high tridymite (silica) (+2.25% shear strain between [11-20] and [0001]) was studied in GGA-PBEsol, where its E(ε) − E(0) equals 1.184 meV atom⁻¹ and its shear stress τ equals 0.987 GPa. Within vdW-DF-C09, 2H-copper aluminum oxide (+2.4% uniaxial strain along [11-20], other dimensions held) is found to have an E(ε) − E(0) of 5.231 meV atom⁻¹ and a uniaxial stress (tension positive) of 6.689 GPa.